Simulation summary

Task: estimate the r2SCAN+rVV10 result for a surface O atom (bonded to 2 Si, and to Hf of the adsorbate; 0.5 Å below the adsorbate-free surface's top heavy atom) beside intact adsorbed Hf(NEtMe)4 on amorphous SiO2 with 4.1 F per nm² (coverage 0.69 per nm²) (remark: one small patch, and a learned potential made the glass; the surface is metastable, as it has a lower form).
Answer: minimum O–Si bond length 1.61 angstrom, d_max(O–Si) 1.81 angstrom and length of the O-Hf bond to the adsorbed species 2.26 angstrom

Q: What does HSE06-D3(BJ)//r2SCAN+rVV10 give for the reaction Hf(NMe2)3* + F* → Hf vacancy + HfF(NMe2)3(g) at a top Hf atom (originally bonded to 6 F; already out on the surface, 6.3 Å from its lattice site) on F-terminated m-HfO2(-111) (18.3 F nm⁻²) (on a reconstructed surface, cell area 1.31 nm²) (remark: not checked against measurements; the last uptake includes an O atom's return to its site; the surface has many rebuilt forms, and lower ones may exist; the surface is metastable, as it has a lower form)?
A: The E_des of the etch product is 2.83 eV.

Q: What does HSE06 ΔSCF on r2SCAN+rVV10 geometries give for a C atom (in C2H6N; bonded to 3 H and N; one of 2 alike) of reacted Sn(NMe2)4 (split into C6H18FN3Sn (with F from the slab, with no bond to the surface) and C2H6N (on Si)) on Si(100)-(2×1), with one F on each dimer atom (coverage 0.85 per nm²) (remark: not checked against measurements; other products may be lower)?
A: The C 1s core-electron binding energy shift (ΔCEBE) relative to C attached to 3 H and one N in gaseous Sn(N(CH3)2)4 is 0.18 eV.

Task: estimate the RPBE result for an adsorbed Ag 5-mer on O-modified Mo(110) (2×1 adlayer, θ = 1/2, threefold-coordinated sites) (lowest-energy isomer identified, without surface reaction) (remark: the same calculation in r2SCAN+rVV10 missed its lab check; a larger cell may hold a lower, longer shape; rests on an intact structure that is metastable against reacting with the surface; a cluster changed between flat and heaped in this method; the flat form isn't level).
Answer: energy to split into supported clusters of 3 and 2 atoms -0.07 eV

Q: What does LDA give for Mn substituting for Al at the Σ5 (310)[001] symmetric tilt grain boundary in θ-CuAl2 (1.1 solute atoms/nm²) (remark: may include another fault beside the boundary)?
A: The Mn dopant magnetic moment is 3.17 μB.

Task: estimate the r2SCAN result for Ni on Zn's site in zinc-blende ZnS (space group F-43m) (net spin 2 μB at charge 0 and 1 μB at charge -1) (remark: such values missed their lab check).
Answer: emission FWHM at 0 K for electron capture in charge state 0 0.19 eV and PL FWHM (0 K, hole capture, initial charge -1) 0.19 eV

Task: estimate the r2SCAN+rVV10 result for a single H2 molecule on a suspended graphene membrane with one hydrogen-passivated pore (ten atoms of two fused rings removed, 8 edge sites, one H per site) (in the physisorbed state).
Answer: H-H internuclear distance in the molecule 0.744 angstrom, maximum displacement d_max of any atom in the sheet 0.08 angstrom and total spin magnetic moment 0.00 μB

Q: What does LAK with a full core hole on r2SCAN geometries give for an O atom (neighbours Ga at 2.00 Å (which has 5 O), In at 2.06 Å (6 O), In at 2.11 Å (6 O), In at 2.20 Å (6 O)) in amorphous oxide with a metal composition of In:Ga:Zn = 3:2:1 (pristine structure from quench run 2, 1 eV line broadening, absolute energy scale set by the measured peak of ZnO) (remark: not checked against measurements; a learned potential made the glass)?
A: The O K-edge absorption cross section at the 1st of 2 peaks is 0.84 Mb and the σ_abs at O K-edge peak 2 of 2 is 0.85 Mb.

Task: estimate the DD-PBE0 on HSE06 geometries result for a Se dopant on a N site in β-silicon nitride (q = +2, S = 1/2, 3-fold coordinated N site with a mean Si–N distance of 1.73 Å, approximate C_3h symmetry).
Answer: net unpaired spin on all nitrogen atoms combined 0.46 electrons, net unpaired spin on all selenium atoms combined 0.53 electrons and net unpaired spin on all silicon atoms combined 0.01 electrons

Task: estimate the r2SCAN+rVV10 result for zinc blende AlN with Be on 16.7% of the cation sites and Si on 16.7% of the cation sites (stress-free, one quasi-random Al32Be8Si8N48 cell).
Answer: ECN of N 3.9 and mean bond length around N 1.840 angstrom

Task: estimate the TASK on r2SCAN geometries result for ZnTe:Cu (F-43m, [Cu] = 1.1×10²¹ cm⁻³, 6.25% of the Zn sublattice) (neutral dopants in a periodic supercell, lattice constants fixed at the undoped r2SCAN+rVV10 values, without SOC) (remark: the same calculation in HSE06 missed its lab check).
Answer: calculated doping-induced change in the separation of the host-like conduction and valence band edges -0.160 eV

Q: What does LAK ΔSCF on r2SCAN geometries give for a Zn atom (neighbours O at 1.88, 1.92, 2.00 and 2.06 Å; nearest metal Zn at 3.00 Å; 3.07 Å from the defect) at interstitial H (charge +1; as a hydroxyl; nearest metals Zn at 2.3 Å, Ga at 2.5 Å, Zn at 2.5 Å, In at 2.7 Å and Ga at 2.9 Å) in amorphous oxide with a metal composition of In:Ga:Zn = 2:1:2 (remark: not checked against measurements; a learned potential made the glass; without the cell's charged background, about 0.2 eV higher per unit of positive charge)?
A: The Zn 2p core-level shift (CLS) from the mean Zn binding energy in the pristine film is -0.13 eV.

Q: What does r2SCAN+rVV10 give for polar orthorhombic (Pca21) HfO2 with N on 3.12% of the anion sites and H on 3.12% of the anion sites (stress-free, Hf32O60N2H2 cell, uniform polarization reversal with oxygen crossing the cation planes, through Pbcm)?
A: The mean anion displacement between the two polarization states, relative to the cations is 0.700 angstrom and the path-averaged effective charge of an anion is -1.97 e.

Q: What does r2SCAN give for V_O near the HfO2/Ge(001) interface (0.4 Å into the amorphous HfO2 from interface 1, the upper (001) face of Ge against HfO2, total charge +2, reaction: H in the O vacancy + H on a nearby anion → the vacancy + H2) (remark: one path at one site in one model; not checked against measurements)?
A: The barrier for the forward reaction is 1.74 eV, the barrier height for the reverse reaction is 0.94 eV and the reaction energy, ΔE is 0.79 eV.

Q: What does harmonic transition-state theory on optB88-vdW//rev-vdW-DF2 give for the reaction Zn(N(CH3)2)(C2H5)* → Zn(C2H5)* + N(CH3)2* on W(110) (remark: the same calculation in rev-vdW-DF2 missed its lab check on barriers; no saddle, as the path falls straight to the products)?
A: The log10 kf(200 °C) in s⁻¹ is 12.4, the log10 kf(300 °C) in s⁻¹ is 12.5, the log10 kf(400 °C) in s⁻¹ is 12.5 and the log10 of the site-normalized backward rate constant in s⁻¹ at unit coverages, 300 °C is 7.9.

Q: What does PBEsol on HSE06 geometries give for Cl on O's site next to interstitial F in monoclinic ZrO2 (space group P21/c) (charge -1, spin 1/2, on the O site with 3 Zr at a mean 2.09 Å, about C1 symmetry, nucleus: Zr with 7 O at 2.04 to 2.35 Å and 1 Cl at 3.26 Å, 4.01 Å from the atom with the most spin) (remark: not checked against measurements; the sign means little, as η is near 1)?
A: The ⁹¹Zr quadrupole coupling constant CQ is 27.3 MHz.

Q: What does B3LYP-D4/C-PCM give for the first transition state in the aqueous oxidation of the Si-C bond of Si(OH)F2-CH2SiH3 (a cluster model of SiC or SiCO) by H2O2 with F⁻ (3 further explicit waters, etchant at 1 mol/L, its parts already together, multistep oxidation; at this point: Si-F forms)?
A: The Si–C_LG distance (LG: leaving group) is 1.843 angstrom, the magnitude of the imaginary frequency ν‡ is 153 cm-1, the length of the forming Si–F bond is 2.335 angstrom and the forming bond–leaving group bond angle is 83 deg.

Task: estimate the r2SCAN ΔSCF result for an added C atom (bonded to 1 Ta at 1.95 Å and 3 Hf at 2.19 to 2.37 Å; 2.2 Å into the monoclinic HfO2(001) from the electrode's outer plane) at C on O's site (2.2 Å into the monoclinic HfO2(001) from the electrode's outer plane) in a stack of monoclinic HfO2(001) between TaN(001) electrodes (remark: atoms' shifts narrowly missed their lab check; one small model of the interface; the stack has a lower, rebuilt form; the oxide's binding energies are probably too high).
Answer: C 1s core-electron binding energy (CEBE) from the Fermi level, with one-line calibration to experiment 281.72 eV

Task: estimate the ωB97X-D3(BJ) result for the reactant complex of the gas-phase ligand exchange RuH2Cl2 + SiH4 → RuH3Cl + SiH3Cl (triplet).
Answer: fragment spin population of reactant 1 1.99

Q: What does r2SCAN give for an H atom (neighbours In at 1.71 Å (which has 3 O); nearest O at 2.25 and 2.52 Å) at interstitial H (charge -1; as H on metal; nearest metals In at 1.7 Å, In at 2.5 Å, In at 3.1 Å, In at 3.3 Å and In at 3.4 Å) in amorphous In-Zn oxide (In:Zn = 5:1) (remark: such values missed their lab check, which had only other elements; a learned potential made the glass; usually not the lowest form at this charge; includes a lasting rearrangement of the glass)?
A: The ²H quadrupole coupling constant C_Q is 0.072 MHz and the quadrupolar asymmetry is 0.04.

Q: What does r2SCAN on HSE06 geometries give for a C dopant on an O site next to a C dopant on an O site in α-aluminum oxide (space group No. 167) (charge +1, spin 1/2, about C1 symmetry, nucleus: Al with 5 O at 1.83 to 2.06 Å and 1 C at 2.09 Å, 2.09 Å from the atom with the most spin) (remark: the isotropic part lacks core polarization)?
A: The a_iso(²⁷Al) is 136 MHz and the ²⁷Al dipolar hyperfine coupling b (A∥ = a_iso + 2b) is 10.8 MHz.

Q: What does DD-r2SCAN give for an Al-on-N antisite in 2H-aluminum nitride (net spin moment: 2 μB for charge 0, 1 μB for charge -1)?
A: The offset ΔQ of the potential energy curve minima for charge states 0 and -1 is 1.50 amu^½ Å and the largest shift in atomic position between the relaxed 0 and -1 charge states is 0.12 angstrom.

Task: estimate the r2SCAN result for a Ga atom (neighbours O at 1.83, 1.84 and 1.86 Å; H at 1.54 Å; nearest metal In at 2.94 Å; 1.54 Å from the defect) at an O vacancy with one H 3.4 Å away (charge -1; as H on metal; the missing O was bonded to 2 In, 1 Ga and 1 Zn; the metals nearest to the vacant site are In at 1.9 Å, In at 1.9 Å, In at 2.5 Å, Zn at 2.5 Å and Ga at 3.3 Å) in amorphous In-Ga-Zn oxide (In:Ga:Zn = 3:1:1) (remark: such values missed their lab check; a learned potential made the glass; metals trap two of the electrons, and in HSE06 such forms are almost never as stable as charge +1; the sign means little, as η is near 1).
Answer: NQCC C_Q for Ga-71 18.7 MHz and quadrupolar asymmetry 0.90

Q: What does PW6B95-D3(BJ)//ωB97X-D3(BJ) give for the gas-phase reaction SiH3N(CH3)2 + CH3SH → SiH3SCH3 + HN(CH3)2?
A: The enthalpy of reaction at 298 K is -6.2 kJ/mol.

Q: What does r2SCAN give for a N dopant on an O site in bixbyite indium(III) oxide (space group No. 206) (net spin moment: 0 μB for charge +5, 1 μB for charge +4) (remark: it has rearranged away from the named sites; an unsure charge correction; one charge would lose its carrier to a band; the same atoms are lower as another defect; from an extrapolated curve; such values missed their lab check)?
A: The structural relaxation energy of the q = +5 state from the atomic positions of the q = +4 state is 0.95 eV and the Huang–Rhys factor on the q = +5 potential energy surface, starting from the q = +4 structure is 35.

Task: estimate the optB86b-vdW on r2SCAN geometries result for Cr diffusing interstitially in hexagonal molybdenum monocarbide (MoC) (space group No. 187) (remark: not checked against measurements).
Answer: migration energy in the (001) plane 1.60 eV, upper bound on the migration barrier for three-dimensional diffusion 2.95 eV and solution energy at the highest saddle point, relative to bulk Cr 7.93 eV

Task: estimate the ωB97M-V/C-PCM//B3LYP-D4 result for HF attack on an In(OH)2(H2O)-PH2 cluster representing InP with In–P bond rupture in aqueous medium (1 M etchant, no further explicit water, pathway beginning with the metal binding the incoming group) (remark: this method missed its lab check; the change with temperature is unreliable; the metal has fewer neighbors than in many solids, so may react far more easily than its film; the metal may hold too few waters; ωB97M-V's barriers on metals are below measured ones).
Answer: lg(k/s⁻¹) per bond from Eyring theory at 80 °C and c(etchant) = 1 mol/L -5.4

Task: estimate the HSE06 on r2SCAN geometries result for an In atom (with a share of the trapped electrons; neighbours O at 2.28, 2.30, 2.31 and 2.40 Å; nearest metal Ga at 2.81 Å; 3.18 Å from the defect) at interstitial H (charge -1; as a hydroxyl; nearest metals Zn at 2.7 Å, Ga at 2.7 Å, Ga at 2.9 Å, In at 2.9 Å and Ga at 3.2 Å) in amorphous oxide with a metal composition of In:Ga:Zn = 1:3:2 (remark: such values missed their lab check, which had only other elements; a learned potential made the glass; metals trap two of the electrons, and in HSE06 such forms are almost never as stable as charge +1).
Answer: ¹¹⁵In quadrupolar coupling constant C_Q -176 MHz and quadrupolar asymmetry 0.18

Q: What does HSE06 on r2SCAN geometries give for an O atom (bonded to 2 Ga and 1 Zn; 3.55 Å from the defect) at interstitial H (charge +1; as a hydroxyl; nearest metals Ga at 2.4 Å, Ga at 2.4 Å, Zn at 2.6 Å, Zn at 2.7 Å and In at 2.8 Å) in amorphous oxide with a metal composition of In:Ga:Zn = 1:2:1 (remark: such values missed their lab check; a learned potential made the glass)?
A: The ¹⁷O quadrupole coupling constant (C_Q) is 5.97 MHz.

Task: estimate the rev-vdW-DF2 result for Ir(CH2CHCH2)2(CH2CCH2) adsorbed on the Ir(111) surface precovered with 5.0 × 10^14 CH3C/cm² (A = 1.61 nm²).
Answer: net adsorbate charge (Bader partitioning of the electron density) -0.42 e, Δφ on adsorption -0.21 eV and highest unscaled harmonic adsorbate frequency ω_max 3108 cm-1

Q: What does optB88-vdW//rev-vdW-DF2 give for the reaction Hf(N(CH3)2)3N* + H* → Hf(N(CH3)2)2N* + HN(CH3)2* on Hf/N-terminated HfN(100) (remark: this method puts whole depositions too far uphill)?
A: The ΔrE for separately adsorbed species is 0.79 eV.

Q: What does HSE06 ΔSCF on r2SCAN+rVV10 geometries give for an N atom (in C6H18N3Zr; bonded to 2 C and Zr; one of 2 alike) of the adsorbed product of the step O-H* + Zr(NMe2)4 → O-Zr(NMe2)3* + HNMe2 on hydroxylated β-Ga2O3(010) surface with 5.8 terminal and 5.8 bridging OH groups per nm² (areal coverage of 0.73 per square nanometer) (remark: not checked against measurements; the product may have lower forms)?
A: The N 1s binding energy shift with respect to N bound to 2 C and one Zr in gas-phase TDMAZr is -0.74 eV.